Simulation summary

- α-Al2O3 [R-3c, no. 167], C_Al-Ca_Al complex, charge -3, spin 1/2, about C1 symmetry, nucleus: C with 2 O at 1.41 to 1.46 Å, 1 Al at 2.04 Å and 1 Ca at 2.75 Å, part of the defect and with the most spin: r²SCAN on HSE06 geometries (remark: in a test radical the isotropic part was over 25% off the all-electron value) isotropic ¹³C hyperfine coupling constant 376 MHz, anisotropic ¹³C HFC A_aniso (A∥ = A_iso + 2A_aniso) 87.0 MHz
- 4H-SiC [P6_3mc, no. 186], B_Si-Sc_Si complex, 4H polytype, charge -1, spin 1/2, on the hexagonal site of Si and the quasi-cubic site of Si, about Cs symmetry, nucleus: C with 1 B at 1.69 Å, 2 Si at 1.88 Å and 1 Sc at 2.15 Å, with the most spin: r²SCAN on HSE06 geometries (remark: in a test radical the isotropic part was over 25% off the all-electron value) isotropic ¹³C hyperfine coupling constant 119 MHz, anisotropic ¹³C HFC A_aniso (A∥ = A_iso + 2A_aniso) 57.8 MHz
- cubic diamond (C), N_C-N_C complex, charge +1, spin 1/2, about D3d symmetry, nucleus: C with 4 C at 1.53 to 1.54 Å, 2.92 Å from the atom with the most spin, mean of 6 alike: PBEsol on HSE06 geometries isotropic ¹³C hyperfine coupling constant 1.06 MHz, anisotropic ¹³C HFC A_aniso (A∥ = A_iso + 2A_aniso) 0.49 MHz, spin-up minus spin-down electron count in the atom's Voronoi cell 0.000 electrons
- Si2N2O [Cmc21], C on N's site next to P on Si's site, charge -1, spin 1/2, about C1 symmetry, nucleus: C with 1 P at 1.71 Å and 2 Si at 1.77 Å, part of the defect, 1.71 Å from the atom with the most spin: PBEsol on HSE06 geometries (remark: this charge is never the stable one) isotropic ¹³C hyperfine coupling constant 10.3 MHz, anisotropic ¹³C HFC A_aniso (A∥ = A_iso + 2A_aniso) 1.90 MHz, spin-up minus spin-down electron count in the atom's Voronoi cell 0.021 electrons
- HfZrO4 [Pc], C on O's site next to Si on Hf's site, polar orthorhombic phase, Hf and Zr in alternate (001) planes, charge +1, spin 1/2, on the O site with 2 Hf and 1 Zr at a mean 2.11 Å, about C1 symmetry, nucleus: C with 1 O at 1.44 Å, 1 Si at 1.85 Å and 1 Zr at 2.45 Å, part of the defect and with the most spin: HSE06 hybrid DFT isotropic ¹³C hyperfine coupling constant 103 MHz, anisotropic ¹³C HFC A_aniso (A∥ = A_iso + 2A_aniso) 69.6 MHz, spin-up minus spin-down electron count in the atom's Voronoi cell 0.750 electrons, s contribution to the site's PAW-sphere spin magnetisation 0.027 electrons, spin-up minus spin-down p occupation in the atom's PAW sphere 0.373 electrons